Calculated properties

crystal  symmetry  case  theory  remark  result
ferroelectric Pca2_1 ZrO₂(001) film sandwiched between Ti-terminated TiN(111) electrodes under short-circuit conditions  -  8 cation planes thick, rock-salt TiN strained to fit the film, abrupt single-domain model, polarization counted from cubic fluorite, with 1/2 O removed for each outermost cation at its top interface, polarized toward the top interface  r2SCAN+rVV10  not checked against measurements; includes any change in the interface's reconstruction  O extraction energy from the stoichiometric interface (μO from O₂ at 0 K, no correction applied) 5.48 eV per O removed
amorphous 1:1:4 indium-gallium-zinc oxide  -  O atom (of a hydroxyl; neighbours Zn at 1.99 Å (which has 4 O), In at 2.17 Å (6 O), Ga at 2.27 Å (5 O); H at 0.982 Å; 0.98 Å from the defect) at interstitial H (charge +1; as a hydroxyl; nearest metals Zn at 2.3 Å, Ga at 2.6 Å, Ga at 2.7 Å, In at 2.9 Å and Zn at 2.9 Å)  LAK ΔSCF on r2SCAN geometries  a learned potential made the glass; without the cell's charged background, about 0.2 eV higher per unit of positive charge  O 1s XPS binding energy shift vs. the mean over O atoms in the defect-free film 1.24 eV
diamond (carbon)  -  As_C–Cᵢ complex, charge 0, spin 1/2, about Cs symmetry, nucleus: C with 4 C at 1.45 to 1.58 Å, 2.22 Å from the atom with the most spin, mean of 2 alike  hybrid DFT (HSE06)  its atoms moved far from the named sites  A_iso(¹³C) 66.4 MHz; ¹³C anisotropic hyperfine parameter b (A∥ = a + 2b) 5.50 MHz; local spin population from Voronoi analysis 0.041 electrons; s-projected spin magnetization within the atom's PAW sphere 0.009 electrons; p-orbital spin population in the atom's PAW sphere 0.025 electrons
reaction SiH3CH3* → CH3* + SiH3* on Si-terminated CoSi2(111) precovered with 2.7 Me-amd per nm²  -  1.49 nm² cell, Me-amd: N,N'-dimethylacetamidinate  harmonic transition-state theory on r2SCAN+rVV10//rev-vdW-DF2  the same calculation in rev-vdW-DF2 missed its lab check on clean surfaces' barriers; the layer rearranges into a lower form than its reference; the layer has a lower arrangement that the search missed; counts from the reactant's rearranged layer; the top may be too high, as its layer is in a higher form than the reactant's; the barrier may be too low, as DFT didn't follow the whole path  decadic logarithm of the forward rate coefficient in s⁻¹ at 200 °C -9.0; decadic logarithm of the forward rate coefficient in s⁻¹ at 300 °C -5.1; decadic logarithm of the forward rate coefficient in s⁻¹ at 400 °C -2.4
orthorhombic HfO₂ (hafnium dioxide)  Pca2₁, no. 29  Ta_Hf–Zr_Hf complex, charge 0, spin 1/2, about C1 symmetry, nucleus: O with 1 Ta at 2.02 Å, 1 Zr at 2.14 Å and 1 Hf at 2.15 Å, 2.02 Å from the atom with the most spin  hybrid DFT (HSE06)  the electron may be partly the host's own  ¹⁷O principal hyperfine coupling constant (smallest in magnitude) -1.95 MHz; intermediate-magnitude principal value of the ¹⁷O hyperfine tensor 5.79 MHz; largest-magnitude principal value of the ¹⁷O hyperfine tensor 7.44 MHz; core-polarization contribution to the ¹⁷O isotropic hyperfine coupling constant 0.39 MHz
Ge solute at the hcp Ru Σ7 (0001) twist grain boundary  -  on the Ru site under the strongest compression, 1 solute/1.33 nm²  DFT (r2SCAN)  this method missed its lab check  solute segregation energy, referenced to a substitutional site in bulk Ru (negative values favour segregation) -0.17 eV
clean alpha-Al₂O₃ (0001)  -  band of the antisymmetric Mo-F stretch of F bonded to Mo (one mode per cell) at the reacting site after the step MoF6 → MoF5* + F*, cell area 1.4 nm²  HSE06-D3(BJ)  such values missed their lab check in r2SCAN+rVV10; the product may have lower forms; less sure, as it couples to atoms that were held  harmonic frequency 641 1/cm
CHCF₂/Ir(100)  -  -  rev-vdW-DF2  this method missed its lab check  reaction energy to form it from the gases CH₄, HF and H₂ 2.50 eV
Si(100)-(2×1) with one NH₂ and one H coadsorbed on each dimer in a non-alternating arrangement along the row  -  Si atom (bonded to 3 Cl and Si) of intact adsorbed Si2Cl6, 0.85 nm⁻² coverage  r2SCAN+rVV10  -  smallest bonded Si–Cl distance 2.04 Å; length of the longest silicon–chlorine bond 2.07 Å; Si–Si bond length 2.36 Å; height z (z = 0 at the top heavy atom of the adsorbate-free surface) 3.4 Å
(CH₃)₃CNH₂(ads) → CH₃C(CH₂)(CH₃)NH₂(ads) + H(ads) on Mo(110) at an O precoverage of 10.7 nm⁻²  -  surface cell area 1.12 nm²  optB88-vdW//rev-vdW-DF2  the same calculation in rev-vdW-DF2 missed its lab check on clean surfaces' barriers; the layer has a lower arrangement that the search missed; the layer rearranges into a higher form than its reference, and a lower one may exist  forward activation barrier from the adsorbed reactant 1.15 eV; change in transition-state energy from the clean surface, with both energies relative to the gas 0.27 eV
amorphous In-Ga-Zn oxide (In:Ga:Zn = 5:1:6)  -  O atom (bonded to 1 In, 1 Ga and 2 Zn; 3.32 Å from the defect) at an O vacancy holding one H (charge +1; as H on metal; the missing O was bonded to 4 Zn; nearest metals Zn at 1.9 Å, Zn at 1.9 Å, Zn at 1.9 Å, Zn at 2.2 Å and Ga at 3.4 Å)  HSE06 on r2SCAN geometries  such values missed their lab check; a learned potential made the glass  ¹⁷O quadrupole coupling C_Q (eQV_zz/h) 2.47 MHz
lone Zr adatom on a suspended h-BN sheet, one layer thick, with one SW defect  -  at the saddle point for penetration through the sheet  r2SCAN+rVV10  the atom heals the defect  Δz from the sheet mid-plane (positive upward) 1.68 Å; electrons lost by Zr according to Bader charge analysis 1.19 e; site-projected moment of Zr (Hirshfeld scheme) 0.14 μ_B; total magnetic moment 0.0 μ_B; nearest-neighbour Zr–N distance 2.21 Å; nearest-neighbour Zr–B distance 2.23 Å
wurtzite gallium(III) nitride  P6₃mc, no. 186  Sc_Ga defect, charge 0, atom: N with 3 Ga at 1.93 to 1.94 Å and 1 Sc at 2.06 Å, 2.1 Å from the defect  PBEsol ΔSCF on r2SCAN geometries  such values missed their lab check  N 1s binding energy shift with respect to the pristine bulk -0.40 eV
diffusion of H toward the bulk at the Si/Ti-terminated Ti₅Si₃(0001) surface  -  weakest-bound H adatom, 10.4/nm² coverage (5 per cell), rest still adsorbed on the surface, transfer from the most stable surface site to the most stable site at most 2.15 Å deep, no tunneling correction  RPBE + harmonic transition-state theory on rescaled rev-vdW-DF2 geometries and vibrations  not checked against measurements; the highest saddle may be that of a move along the surface; the saddle leads to a state with another adatom moved  decadic logarithm of the 300 °C rate coefficient in s⁻¹ 9.9; decadic logarithm of the 400 °C rate coefficient in s⁻¹ 10.4
orthorhombic TiSi₂ (titanium disilicide)  Fddd, no. 70  unsupported 2.98-nm-thick nanosheet with (001) faces, made, lattice parameters a < b < c, film of 14 atomic layers with ordered nitrogen adsorption on the top side (5.1 atoms nm⁻²), conduction along [11̄0] at 300 K, resolved by projection onto atom-centered spheres  DFT (r2SCAN)  magnetic here, unlike the bulk, perhaps spuriously; functionals differ widely on its moments  relative contribution of atomic layer 6 from the top (titanium and silicon) to the ballistic conductance 7.2 %; relative contribution of atomic layer 7 from the top (titanium and silicon) to the ballistic conductance 7.2 %; relative contribution of atomic layer 8 from the top (titanium and silicon) to the ballistic conductance 7.1 %; relative contribution of atomic layer 9 from the top (titanium and silicon) to the ballistic conductance 7.0 %; relative contribution of atomic layer 10 from the top (titanium and silicon) to the ballistic conductance 6.3 %; relative contribution of atomic layer 11 from the top (titanium and silicon) to the ballistic conductance 6.1 %
antipolar orthorhombic (Pbca) ZrO2 with Ag on 6.25% of the cation sites and compensating vacancies on 4.69% of the O sites  -  stress-free, one quasi-random Zr30Ag2O61 cell  r2SCAN+rVV10  -  CN_eff(Ag) 5.2; average bond length of Ag 2.429 Å; CN_eff(Zr) 6.5; average bond length of Zr 2.136 Å; CN_eff(O) 3.3; average bond length of O 2.138 Å
B at a subsurface interstitial site of the N-terminated ε-phase TaN(101̄1) surface  -  B coverage of 1.2 atoms/nm², most favorable site at most 2.15 Å beneath the surface  rev-vdW-DF2  this method missed its lab check on pure metals; metastable, as a structure with a displaced host atom lies over 1 eV lower  E_abs(B) vs. BH₃(g) − 3/2 H₂(g) (exothermic if < 0) 1.35 eV; ΔE relative to on-surface B 1.86 eV
reaction Rh(Me-amd)(CO)2* → Rh(Me-amd)(CO)* + CO* on Rh(111) precovered with 1.9 Me-amd per nm²  -  1.57 nm² cell, Me-amd: N,N'-dimethylacetamidinate  rev-vdW-DF2  this method missed its lab check on clean surfaces' barriers; it binds differently on the clean surface  change in transition-state energy from the clean surface, with both energies relative to the gas 0.41 eV
rutile SnO₂ with 7.0 substitutions per nm² (2 F for one O) on its originally clean (110) facet  -  1.29 nm² surface cell  r2SCAN+rVV10  a rebuilt layer, which a real surface needn't reach; from a provisional projection; sensitive to the slab's thickness  ICOHP_avg,before of retained Sn–O back bonds for surface Sn that ends up bonded to 2 added F -4.45 eV; back-bond strength as mean ICOHP after modification, intact Sn–O bonds of surface Sn bonded to 2 added F -4.88 eV
vacancy-compensated Gd-doped HfO₂ in the antipolar Pbca structure, 12.5% Gd on cation sites, 3.12% V_O on O sites  -  in-plane cell vectors of the polar phase's (001) plane scaled by -2% biaxial strain, own orientation of lowest energy, one special quasi-random Hf₂₈Gd₄O₆₂ cell  DFT (r2SCAN)  not checked against measurements  shortest cell edge in the pseudocubic setting 4.976 Å; intermediate pseudocubic lattice parameter 5.168 Å; longest pseudocubic lattice constant 5.292 Å
bare Re(0001) surface  -  ordered monolayer of the amine C18H39N (R-NH2 → RNH2*, R = octadecyl), molecular coverage 4.36 nm⁻², 2 per periodic cell  BEEF-vdW on rev-vdW-DF2 geometries  this kind of calculation missed its lab check; such changes were mostly too negative  coating-induced work function change -2.87 eV
HfZrO4  Pc  C on O's site next to Sc on Hf's site, polar orthorhombic phase, Hf and Zr in alternate (001) planes, charge -1, on the O site with 2 Hf at 2.04 to 2.13 Å and 1 Zr at 2.17 Å, atom: O with 1 C at 1.53 Å, 1 Sc at 2.07 Å, 1 Zr at 2.11 Å and 1 Hf at 2.77 Å, 1.5 Å from the defect  PBEsol ΔSCF on r2SCAN geometries  such values missed their lab check  O 1s binding energy shift with respect to the corresponding site in the pristine bulk 0.97 eV; O 1s XPS chemical shift vs. the mean of all oxygen sites in the defect-free crystal 0.74 eV
Q³ α-cristobalite SiO₂(101) surface (4.9 SiOH nm⁻²)  -  band of the antisymmetric C-H stretch of CH3 bonded to N (the higher in wavenumber of 2 such; 5 modes per cell) at the reacting site before the step O-Mo(NMe2)3* → O-MoH(NMe2)2* + MeN=CH2 (earlier: Mo(NMe2)4 binds at O-H and loses NMe2 as HNMe2), cell area 1.6 nm²  rev-vdW-DF2  not checked against measurements  IR intensity per cell with the field normal to the surface 3.9 km/mol
rhombohedral lanthanum aluminum oxide  -  Ti_Al defect  DFT (r2SCAN)  -  Bader charge of the Ti atom in charge state +1 2.32 e; Bader charge of the Ti atom in charge state 0 2.01 e; Bader charge of the Ti atom in charge state -1 1.79 e
hexagonal ZrB₂ (zirconium boride)  P6/mmm, no. 191  interstitial Sn (Snᵢ) diffusion  RPBE on r2SCAN geometries  not checked against measurements; may not be converged with the cell's size; a lower path may be missing  formation energy of the highest transition state for Sn migration, referenced to bulk Sn 15.19 eV
monoclinic InGaZnO₄ (indium gallium zinc oxide)  P2/m, no. 10  N_O–Zn_Ga complex, ordered-cation cell, O site, neighbours 2 Ga + 2 Zn, d_avg = 1.99 Å, M = 2 μB (q = +2), M = 1 μB (q = +1), metastable at q = +1  DFT (r2SCAN)  one charge is never the lowest (negative U); such barriers missed their lab check, and real ones can be far lower  ΔEb for hole capture, q = +1 (classical, from potential energy curves along the configuration coordinate) 0.01 eV
cubic indium sesquioxide  -  Ag_In defect, indium site having 6 oxygen neighbours, mean distance 2.19 Å, excess of spin-up over spin-down worth 1 μB at charge +1 and 0 μB at charge 0, charge +1 relaxed to a metastable form  DFT (r2SCAN)  such values missed their lab check  structural relaxation energy of the q = +1 state from the atomic positions of the q = 0 state 0.54 eV; dimensionless Huang–Rhys coupling constant S for the defect relaxing in charge state +1 from its charge 0 geometry 13; effective phonon energy at charge +1, +1/0 configuration coordinate 31 meV; structural relaxation energy of the q = 0 state from the atomic positions of the q = +1 state 0.66 eV; dimensionless Huang–Rhys coupling constant S for the defect relaxing in charge state 0 from its charge +1 geometry 17; effective phonon energy at charge 0, +1/0 configuration coordinate 33 meV
gaseous SiMe3(O2CH)  -  name: (formato)trimethylsilane  binary-encounter-Bethe (BEB) theory on G0W0 levels//ωB97X-D3(BJ)  not checked against measurements  total ionization cross section at an incident electron energy of 100 eV 17.2 Å²; total ionization cross section at an incident electron energy of 200 eV 13.8 Å²; total ionization cross section at an incident electron energy of 500 eV 8.21 Å²; total ionization cross section at an incident electron energy of 1000 eV 4.99 Å²
4H-SiC  P63mc  Be on Si's site next to Ti on Si's site, 4H polytype, charge 0, spin 1, on the hexagonal site of Si and the quasi-cubic site of Si, about Cs symmetry, nucleus: C with 1 Be at 1.79 Å and 3 Si at 1.87 to 1.88 Å, 3.16 Å from the atom with the most spin  PBEsol on HSE06 geometries  -  A_iso(¹³C) 3.81 MHz; ¹³C anisotropic hyperfine parameter b (A∥ = a + 2b) 3.05 MHz; local spin population from Voronoi analysis 0.079 electrons
cubic ZnTe (zinc telluride)  F4̄3m, no. 216  Fe_Zn defect, total magnetization (μB): 4 for q = 0, 3 for q = -1  DD-r2SCAN  such values missed their lab check  photoluminescence linewidth at 0 K for recombination of a conduction-band electron with the defect in charge state 0 0.12 eV; emission bandwidth at 0 K for hole capture by a center of charge -1 0.12 eV
the aqueous cleavage of the Zn-O bond of Zn(OH)(H2O)2-OGa(OH)2(H2O) (a cluster model of an oxide of In, Ga, Zn or Sn, such as IGZO or ITO) by HF with H3O⁺  -  3 further explicit waters, etchant at 1 mol/L, its parts already together, an alternative to the lowest path found, a path on which the metal first binds the new group  LC-ωPBE-D3(BJ)/SMD//B3LYP-D4  this method missed its lab check; the metal has fewer neighbors than in many solids, so may react far more easily than its film; the metal may hold too few waters; ωB97M-V's barriers on metals are below measured ones; forms with a further bridge, which can be much lower, were left out  Gibbs free energy barrier at 25 °C (largest rise from the reactants or any preceding minimum) 32.4 kJ mol⁻¹
additional aluminum atom in the amorphous La₂O₃ matrix  -  charge q = +3, average of all cells  DD-PBE0 on r2SCAN geometries  not checked against measurements; a learned potential made the glass; may be too low, as a lower state was found; the glass settles at the lowest site, which raises the barrier; a lower path may be missing; a saddle is unconfirmed  barrier to diffuse 10 Å from its lowest-energy site 4.49 eV